DFT results

r2SCAN+rVV10 run on AgCdInS₃ (Cm) finished: calculated least direct gap = 0.57 eV
r2SCAN meta-GGA run on SrRh₃Si₂ (Imma) finished: net magnetic moment = 0.0 μB/atom